DFT results

Formula  Case  Functional  Remark  Result
MeSO3H adsorbed on amorphous SiO2 with 4.1 F per nm²  coverage 0.69 per nm², intact  r2SCAN+rVV10  not checked against measurements; one small patch, and a learned potential made the glass; the surface is metastable, as it has a lower form  energy of adsorption, negative when adsorption is favorable -0.69 eV
acetic acid adsorbed on fluorinated α-Al2O3(0001), with 15.3 bridging F per nm²  coverage 0.73 per nm², intact  RPA@PBEsol//r2SCAN+rVV10  not checked against measurements  energy of adsorption, negative when adsorption is favorable -0.20 eV
ZrCl4 on defective single-layer MoS2 (unsupported), with 1 in 16 S sites of the top S layer vacant  coverage 0.72 per nm², intact  ωB97M-V//r2SCAN+rVV10  not checked against measurements  energy of adsorption, negative when adsorption is favorable -0.66 eV
NH3 adsorbed on H-terminated diamond(111) (one H per surface C)  coverage 1.14 per nm², intact  ωB97M-V//r2SCAN+rVV10  not checked against measurements  energy of adsorption, negative when adsorption is favorable -0.14 eV
MoO2Cl2 adsorbed on bare Pt(111)  coverage 0.94 per nm², intact  rev-vdW-DF2  the same calculation in r2SCAN+rVV10 missed its lab check; partly dissociated, with a bond stretched by over 18%  energy of adsorption, negative when adsorption is favorable -1.28 eV
single H atom on β-phase Si3N4(0001) with surface densities of 6.0 nm⁻² OH and 6.0 nm⁻² NH  coverage 0.67 per nm²  rev-vdW-DF2//r2SCAN+rVV10  not checked against measurements; the surface is metastable, as it has a lower form  energy of adsorption, negative when adsorption is favorable -0.10 eV; energy of adsorption from half an isolated H2 molecule 2.33 eV
ZnMe2 adsorbed on bare wurtzite ZnO(10-10)  coverage 0.75 per nm², intact  HSE06-D3//r2SCAN+rVV10  not checked against measurements; at best metastable, as a reacted form is lower in r2SCAN+rVV10  energy of adsorption, negative when adsorption is favorable -1.41 eV
Hf(MeCp)2Me(OMe) adsorbed on Si0.5Ge0.5(100)-(2×1), with one H on each dimer atom  coverage 0.41 per nm², intact  r2SCAN+rVV10 in VASP  not checked against measurements; one random arrangement of the alloy  energy of adsorption, negative when adsorption is favorable -0.67 eV
CH3CH(CH3)OH on W(110)  -  r2SCAN+rVV10//rev-vdW-DF2  the same calculation in rev-vdW-DF2 missed its lab check  E_ad (negative = bound) -1.21 eV; formation energy E_f with respect to gaseous CH4, H2O and H2 1.17 eV
Rh(acac)(CO)2 adsorbed on Rh(111) precovered with 3.8 NH per nm²  1.57 nm² cell, acac: acetylacetonate  optB88-vdW//rev-vdW-DF2  the same calculation in rev-vdW-DF2 missed its lab check on clean surfaces  E_ad (negative = bound) -2.91 eV; change in adsorption energy relative to the clean surface (positive = weaker binding) 0.36 eV
Si(nPr)Cl3 adsorbed on amorphous HfO2 with 6.7 OH per nm²  coverage 0.84 per nm², intact  HSE06-D3//r2SCAN+rVV10  not checked against measurements; one small patch, and a learned potential made the glass; at best metastable, as a reacted form is lower in r2SCAN+rVV10  energy of adsorption, negative when adsorption is favorable -1.19 eV
adsorbed NO on Si-terminated TaSi2(10-12)  -  RPBE//rev-vdW-DF2  the same calculation in rev-vdW-DF2 missed its lab check; the surface itself rearranges  E_ad (negative = bound) -2.05 eV; formation energy E_f with respect to gaseous NH3, H2O and H2 2.05 eV
H2O2 adsorbed on the amorphous InGaZnO4 surface carrying 6.9 OH per square nanometre  coverage 0.86 per nm², intact  RPBE-D3//r2SCAN+rVV10  not checked against measurements; one small patch, and a learned potential made the glass; the surface is metastable, as it has a lower form  energy of adsorption, negative when adsorption is favorable -0.82 eV
Mo(CO)6 on a clean germanium (100) surface, p(2×2) reconstruction with asymmetric (buckled) dimers  coverage 0.78 per nm², intact  HSE06-D3//r2SCAN+rVV10  the same calculation in r2SCAN+rVV10 missed its lab check; at best metastable, as a reacted form is lower in r2SCAN+rVV10  energy of adsorption, negative when adsorption is favorable -0.69 eV
MoOF2 on Mo(110)  -  optB88-vdW//rev-vdW-DF2  the same calculation in rev-vdW-DF2 missed its lab check; some starts fell apart, so it may be short-lived  E_ad (negative = bound) -4.44 eV; formation energy w.r.t. Mo(s) + HF(g) + H2O(g) + H2(g) -3.35 eV
CH4 adsorbed on OH-terminated 4H-SiC(0001), with one OH on each top Si atom  coverage 1.02 per nm², intact  rev-vdW-DF2//r2SCAN+rVV10  not checked against measurements; an idealized termination  energy of adsorption, negative when adsorption is favorable -0.11 eV
EtSH adsorbed on hydroxylated anatase TiO2(001), with 4.7 terminal OH per nm²  coverage 0.78 per nm², intact  RPA+rSE@PBEsol//r2SCAN+rVV10  not checked against measurements; the real surface's reconstruction is left out  energy of adsorption, negative when adsorption is favorable -0.76 eV
NH2 adsorbed on bare bixbyite In2O3(111)  coverage 0.56 per nm², intact  RPBE-D3//r2SCAN+rVV10  not checked against measurements; a self-trapped state could be lower; the gap nearly closes, so it's sensitive to the cell and method; a bond of the surface opens  energy of adsorption, negative when adsorption is favorable -1.38 eV
CH4* on Al/Ir-terminated IrAl(110)  -  RPBE//rev-vdW-DF2  the same calculation in rev-vdW-DF2 missed its lab check  E_ad (negative = bound) 0.05 eV
Ru(chd)(CO)3 adsorbed on Ru(0001)  chd: 1,3-cyclohexadiene  rev-vdW-DF2  this method missed its lab check  E_ad (negative = bound) -3.74 eV; formation energy w.r.t. Ru(s) + CH4(g) + H2O(g) + H2(g) 8.28 eV
Al(CH3)2Cl on Cu(111)  -  RPBE//rev-vdW-DF2  the same calculation in rev-vdW-DF2 missed its lab check  E_ad (negative = bound) 0.00 eV; formation energy w.r.t. Al(s) + CH4(g) + HCl(g) + H2(g) 0.25 eV
Al(CH3)2Cl/Ir(111) (clean surface)  coverage 0.98 per nm², intact  rev-vdW-DF2  the same calculation in r2SCAN+rVV10 missed its lab check; partly dissociated, with a bond stretched by over 18%; counts from the monomer, though the vapour can be largely dimers  energy of adsorption, negative when adsorption is favorable -2.06 eV
H2 adsorbed on Ni/Si-terminated NiSi(111) precovered with 10.4 Si per nm²  1.16 nm² cell  optB88-vdW//rev-vdW-DF2  the same calculation in rev-vdW-DF2 missed its lab check on clean surfaces  E_ad (negative = bound) -0.09 eV; change in adsorption energy relative to the clean surface (positive = weaker binding) -0.01 eV
hexafluorobutadiene adsorbed on bare Si(100), with buckled dimers (p(2×2))  coverage 0.85 per nm², intact  RPBE-D3//r2SCAN+rVV10  the same calculation in r2SCAN+rVV10 missed its lab check  energy of adsorption, negative when adsorption is favorable -2.34 eV